Calculated properties

| Formula | Case | Method | Remark | Trap energy E_T − E_v in InP band-edge reference, vertical transition 0 → +1 [eV] | E_relax after vertical transition (0 → +1) [eV] | Configuration-coordinate difference ΔQ between the +1 and 0 charge states [amu^½ Å] |
|---|---|---|---|---|---|---|
| interstitial hydrogen near the interface of an Al2O3 layer on In-terminated InP(001) | 1.7 Å into the InP from interface 2, the lower cation-terminated (001) face of InP against Al2O3, bonded to 1 P at charge +1, bonded to 1 P at charge -1 | HSE06 | one site in one model; one charge is only metastable; this method missed its lab check; includes rebonding | 0.98 | 0.54 | 6.1 |